Calculated properties

rev-vdW-DF2 gives the TS for O hopping inward at the stepped Ru(10$\bar{1}$5) face (weakest-bound O_ads of 5 per cell (4.9 atoms nm⁻²), between its minimum-energy sites on the surface and in the first 2.15 Å below, coadsorbates staying on the surface) a largest shift in a host atom's position caused by all oxygen atoms in the cell of 1.07 Å and an E$_{strain}$ of the host lattice (whole cell, due to all O atoms) of 2.72 eV.
rev-vdW-DF2 gives the transition state for diffusion of P into the Si-terminated tetragonal WSi2(112) surface (1.2 P atoms/nm², between its most stable site on the surface and that up to 2.15 Å deep) (remark: the saddle leads to a state with a displaced host atom) a maximum host-atom displacement Δr$_{max}$ of 1.07 Å and a strain energy in the host matrix of 4.83 eV.
rev-vdW-DF2 gives interstitial P in the subsurface of Co/Si-terminated CoSi$_{2}$(110) (1.2 × 10¹⁴ P atoms/cm², most stable position down to a depth of 2.15 Å) a maximum host-atom displacement Δr$_{max}$ of 0.37 Å and a strain energy in the host matrix of 1.58 eV.
rev-vdW-DF2 gives C absorbed interstitially just under the Al-terminated Al$_{3}$Ti(110) surface (1.4 × 10¹⁴ C atoms/cm², most stable position down to a depth of 2.15 Å) a maximum host-atom displacement Δr$_{max}$ of 0.19 Å and a strain energy in the host matrix of 0.21 eV.
rev-vdW-DF2 predicts that the transition state for diffusion of F into the Si-terminated C49-TiSi2(021) surface (axes a < c < b, 1.2 F atoms/nm², between its most stable site on the surface and that up to 2.37 Å deep) (remark: the real surface would probably be partly covered by its own adatoms) has a maximum host-atom displacement Δr$_{max}$ of 1.80 Å and a strain energy in the host matrix of 1.96 eV.
rev-vdW-DF2 predicts that an adatom of chlorine on the IrSi(011) surface terminated by silicon atoms (lattice parameters ordered b < a < c, 1.3 atoms nm⁻² Cl, most stable position) has a maximum host-atom displacement Δr$_{max}$ of 0.19 Å and a strain energy in the host matrix of 0.14 eV.
rev-vdW-DF2 predicts that the transition-state structure for F diffusing into NiAl(100) (Al termination) (Γ_F = 10.6 nm⁻² (7 atoms per cell), only the most weakly bound adatom displaced, between the most stable site 0–2.15 Å deep and the most stable site 2.15–4.3 Å deep) (remark: run without spin, though it may be magnetic) has a largest shift in a host atom's position caused by all fluorine atoms in the cell of 1.14 Å and an E$_{strain}$ of the host lattice (whole cell, due to all F atoms) of 2.78 eV.